Calculated properties

According to HSE06, the Mg_Zn–Li_Zn pair in ZnO (charge 0, spin 1/2, about Cs symmetry, nucleus: Zn with 4 O at 1.93 to 2.02 Å, 2.02 Å from the atom with the most spin) (remark: the isotropic part lacks core polarization) has a ⁶⁷Zn HFC tensor eigenvalue of least magnitude of -14.7 MHz, a principal component of A(⁶⁷Zn) with the second-largest absolute value of -21.9 MHz and a principal component of A(⁶⁷Zn) with the largest absolute value of -22.2 MHz.

At the HSE06 level, Mn on Ga's site next to Zn on Ga's site in wurtzite GaN (P63mc) (charge +1, spin 1, about Cs symmetry, nucleus: Zn with 4 N at 1.99 to 2.18 Å, part of the defect, 3.24 Å from the atom with the most spin) (remark: the isotropic part lacks core polarization) shows a ⁶⁷Zn HFC tensor eigenvalue of least magnitude of 3.69 MHz, a principal component of A(⁶⁷Zn) with the second-largest absolute value of 3.84 MHz and a principal component of A(⁶⁷Zn) with the largest absolute value of 4.45 MHz.

According to HSE06, F on O's site next to Zn on In's site in bixbyite In2O3 (Ia-3) (charge +1, spin 1/2, on the In site with 6 O at a mean 2.19 Å, about C1 symmetry, nucleus: Zn with 5 O at 2.04 to 2.12 Å, part of the defect, 2.06 Å from the atom with the most spin) (remark: the isotropic part lacks core polarization) has a ⁶⁷Zn HFC tensor eigenvalue of least magnitude of -54.7 MHz, a principal component of A(⁶⁷Zn) with the second-largest absolute value of -58.7 MHz and a principal component of A(⁶⁷Zn) with the largest absolute value of -69.6 MHz.